Fe3CoB4 (space group C2221) was studied in DFT (PBE), where its DOS within ~0.4 eV of EF equals 0.688 states/eV per atom, its spin polarization near the Fermi level equals -57.20 % and its maximum site-projected spin moment equals 1.453 μB.
Within DFT (PBEsol), Mo2HfN3 (space group P-6m2) is found to have a DOS within ~0.4 eV of EF of 0.398 states/eV per atom.
Within rev-vdW-DF2, ordered PtSe1.75Te0.25 (space group Cm) (-0.8% biaxial strain in the (001) plane) is found to have a DOS within ~0.4 eV of EF of 0.315 states/eV per atom, an E(ε) − E(0) of 0.956 meV per atom and an average in-plane stress (tensile positive) of -0.858 GPa.
Within DFT (PBE), Al4Ga4CoGd2 (space group P4/mmm) (+3.6% shear strain between [110] and [001]) is found to have a DOS within ~0.4 eV of EF of 0.420 states/eV per atom, a spin polarization near the Fermi level of -18.51 %, a maximum site-projected spin moment of 6.779 μB, an E(ε) − E(0) of 4.197 meV per atom and a τ of 2.051 GPa.
pyrite-type OsSe2 (-3.6% biaxial strain in the (001) plane, other dimensions held) was studied in DFT (PBEsol), where its DOS within ~0.4 eV of EF equals 0.075 states/eV per atom and its average in-plane stress (tensile positive) equals -20.32 GPa.
Nb3TiO8 (space group Immm) was studied in DFT (PBE), where its DOS within ~0.4 eV of EF equals 0.429 states/eV per atom.
Within r2SCAN meta-GGA, hessite (Ag2Te) (+0.8% biaxial strain in the (010) plane) (remark: doubtful) is found to have a DOS within ~0.4 eV of EF of 0.041 states/eV per atom.
ordered Hf0.5Zr0.5Si (space group P21/c) (+3% uniaxial strain along [001]) was studied in r2SCAN meta-GGA, where its DOS within ~0.4 eV of EF equals 0.261 states/eV per atom.